First-principles data

Hf₅Pt₃ (P4̄m2) by HSE06 hybrid DFT => elastic modulus C33 348.0 GPa, elastic modulus C44 58.63 GPa, isotropic Poisson ratio (VRH) 0.321, polycrystalline longitudinal sound velocity 3.951 km s⁻¹, transverse sound velocity vt of the polycrystalline aggregate 2.030 km s⁻¹, θD from the mean sound velocity 255.3 K
Zn2PtAg (P4/mmm) by DFT-LDA (remark: doubtful: it includes the strain energy of another functional's geometry) => E_f -0.29 eV/atom
CdHg₄Te₅ (I4̄m2) by r2SCAN meta-GGA => cell volume per atom 35.5 A^3/atom
ZrAg₅ (Cmmm), lattice fixed to that of ZrPd₅ by r2SCAN meta-GGA => lowest ω_opt(Γ) (< 0 if imaginary) 129.6 cm^-1
CaRu₂Zn₂B (P4/mmm) by GGA-PBEsol => resistivity ρ at 300 K 45.8 uOhm cm
ThO2 (Fm-3m), -2.25% uniaxial strain along [111] by HSE06+BSE (remark: doubtful) => ground-state direct-exciton binding energy 0.507 eV, n(589 nm) with excitonic effects 2.186 [lab value: unstrained ThO2 (thorianite, Fm-3m): refractive index 2.2 (at 589 nm)]
Heusler MnRh₂Al by HSE06 hybrid DFT => lowest ω_opt(Γ) (< 0 if imaginary) 200.6 cm^-1
CoWMo₆ (C2/m) by r2SCAN meta-GGA (remark: not the ground state) => E_f 0.09 eV/atom